DFT results

Q: What does DFT (PBEsol) give for Ag2GeTe3 (Cmc2_1, #36)?
A: The compression modulus is 47 GPa.

Q: What does DFT (PBEsol) give for iron incorporated on the vanadium sublattice (Fe_V) (next to 3 Ge and 7 Si) in Ge3Mo2Si5V2 (Amm2, #38) (sublattice concentration 1/6)?
A: The density of states within about 0.4 eV of the Fermi energy is 0.350 states/eV per atom.

Q: What does r2SCAN meta-GGA give for a 2D sheet of tungsten ditelluride (P-6m2, #187) (3 monolayers) (remark: doubtful)?
A: The CBM depth below vacuum is 3.7 eV.

Q: What does r2SCAN meta-GGA give for hafnium incorporated on the vanadium sublattice (Hf_V) (site 2 of 2) in MoSi8V2W (P2/m, #10) (sublattice concentration 1/4)?
A: The substitution energy is 0.8 eV.

Q: What does BEEF-vdW give for substitutional magnesium (Mg_Sn) in α-tin (Fd-3m, #227) (sublattice concentration 1/32)?
A: The substitution energy is 0.6 eV.

Task: estimate the HSE06 hybrid DFT result for fluorine incorporated on the oxygen sublattice (F_O) (site 5 of 8) in O8Se2SrU (P-1, #2) (sublattice concentration 1/16) (remark: doubtful).
Answer: calculated largest Eg near the Fermi energy 2.354 eV

Q: What does HSEsol give for an ordered Zr0.5Ti0.5Pd(110) slab (P4/mmm, #123) (13.0-Å-thick slab)?
A: The E_vac − EF is 3.9 eV.

Task: estimate the HSE06+D3 result for a 2D sheet of HfPt2S3Se3 (Cm, #8) (1 monolayer).
Answer: average nearest-neighbor distance ⟨dNN⟩ 2.444 angstrom, thickness excluding van der Waals radii 3.270 angstrom, a 3.620 angstrom and cell length b 18.13 angstrom

Task: estimate the DFT (PBEsol) result for the (11-20) surface of LaZnPS (R-3m) (6.5 Å film).
Answer: valence band maximum below the vacuum level 4.3 eV

Q: What does r2SCAN+SOC give for gallium incorporated on the tin sublattice (Ga_Sn) (next to 1 Ge and 3 Sn) in Ge7Sn5 (P3, #143) (sublattice concentration 1/15) (remark: doubtful: it includes the strain energy of another functional's geometry)?
A: The substitution energy is -0.2 eV.

Q: What does Stillinger-Weber (force field) give for an ordered Hg0.2Zn0.8Te(100) slab (I-4m2, #119) (8.7-Å-thick slab)?
A: The surface energy σ is 0.6 J/m^2.

Task: estimate the DFT (PBEsol) result for a Ni4Zn(10-11) slab (R-3m, #166) (8.6-Å-thick slab).
Answer: magnetic moment 0.4 Bohr magnetons per atom

Task: estimate the HSE06 hybrid DFT result for tin incorporated on the aluminum sublattice (Sn_Al) (next to 4 As) in Al2As6Ga5Sb (R3m, #160) (sublattice concentration 1/6).
Answer: calculated E_LUMO − E_HOMO 0.000 eV

Q: What does DFT (PBEsol) give for Cs2Rb4Au6Sb3As (Pm)?
A: The average electron effective mass is 0.28 m₀.

Q: What does r2SCAN meta-GGA give for a neutral Se vacancy (2-fold site) in PbSe3 (Pnma) (32-atom cell)?
A: The mean outward relaxation of the nearest neighbours around the defect is -0.064 angstrom and the largest host-atom relaxation distance is 0.484 angstrom.

Q: What does WC give for GaMgPd (I4mm, #107)?
A: The density of states within about 0.2 eV of the Fermi energy is 0.282 states/eV per atom and the mean Fermi speed is 8.778 10⁵ m/s.

Task: estimate the PET-OMat-S (machine-learned potential) result for a neutral Ag vacancy in LaAgOSe (P4/nmm) (32-atom cell, from the pure elements).
Answer: formation enthalpy 0.2 eV

Q: What does r2SCAN meta-GGA give for a neutral interstitial hydrogen atom (H_i) in CLa5Se4 (I4, #79) (calculated in a cell of 40 atoms)?
A: The largest host-atom relaxation distance is 0.126 angstrom.

Task: estimate the MACE-MPA-0 (machine-learned potential) result for Cu2O5Y2 (C2/m, #12) (remark: without LO-TO splitting).
Answer: maximum zone-center phonon frequency (no LO-TO splitting) 556 cm⁻¹

Q: What does r2SCAN+rVV10 give for a laurionite-type HIOSr(010) slab (10.5-Å-thick slab) (remark: doubtful: it includes the strain energy of another functional's geometry)?
A: The surface energy σ is 0.6 J/m^2.

Q: What does vdW-DF-cx give for CdNaRbSeTe (Ama2, #40)?
A: The formation enthalpy is -1.0 eV atom⁻¹.

Task: estimate the PET-OMat-S (machine-learned potential) result for a neutral chromium vacancy (V_Cr) in CrFeGaMn (F-43m, #216) (32 atoms per supercell, pure elements as reference).
Answer: formation enthalpy 2.1 eV

Task: estimate the PET-MAD-S 1.6+D3(BJ) (machine-learned potential) result for MgSe4Ta2 (Pnnm, #58).
Answer: atomic volume 20 Å³/atom

Q: What does r2SCAN meta-GGA give for rutile-type ruthenium dioxide?
A: The C33 is 580.6 GPa, the C44 is 123.0 GPa and the Poisson's ratio νH in the Hill approximation is 0.335.